Calculated properties

Crystal & Space group & Functional & Calculated minimum direct band gap [eV] & Crystal density [g cm⁻³] & Energy relative to competing phases [meV/atom] \\
\hline
Ca$_{7}$La$_{16}$BeSn$_{8}$O$_{48}$ & P1, No. 1 & HSE06 & 5.70 & 6.15 & 46 \\